{"compound": "3C-silicon carbide", "space_group": "F-43m", "system": "O_C–V_Si pair, 3C polytype, charge -1, spin 1/2, about Cs symmetry, nucleus: C with 4 Si at 1.88 to 1.91 Å, 2.93 Å from the atom with the most spin", "method": "HSE", "principal ¹³C hyperfine coupling constant of smallest magnitude [MHz]": 12.2, "intermediate-magnitude principal value of the ¹³C hyperfine tensor [MHz]": 12.5, "largest-magnitude principal value of the ¹³C hyperfine tensor [MHz]": 22.5, "part of the ¹³C hyperfine constant a_iso due to core-electron spin polarization [MHz]": -3.25}